Calculated properties

WMoTe4 (space group P-3m1, trigonal) was studied in rVV10, where its C33 equals 50.46 GPa, its C44 equals 16.81 GPa and its Poisson's ratio (Voigt–Reuss–Hill average) equals 0.222.
Within PW91, LiCaIn2 (space group F-43m, cubic) is found to have a ΔH_f of -0.30 eV per atom.
Within GGA-PBEsol, Fe2Co2Ni (space group R3m, rhombohedral) (uniaxially strained by -1.5% along [11-20]) (remark: doubtful) is found to have a density of states within about 0.2 eV of the Fermi energy of 1.115 states/eV per atom.
MgZn3SnO6 (space group R3m, rhombohedral) was studied in GGA-PBE, where its V/N equals 12.3 A^3/atom.